Computed values

## As dangling bond (backed by two Ga) with added Cl near the interface of Al2O3 on As-terminated GaAs(001), 0.7 Å into the GaAs from its upper (001) interface with Al2O3, arsenic-terminated (interface 1)
HISS results
remark: one site in one model; shallow levels aren't counted; a lower structure may be missing; the passivant doesn't stay bonded at the defect; the defect moves or rebonds away from this site
stable charge across the gap of GaAs: 0.00 e